Simulation summary

According to MACE-MPA-0 (machine-learned potential), Ba2Mn4Pb3Ge [Amm2] (remark: not the ground state; doubtful: the cell and its end members may not have kept one structure) has an energy of mixing from BaMn2Ge2 and BaMn2Pb2 in the I4/mmm structure of -10.81 meV/atom.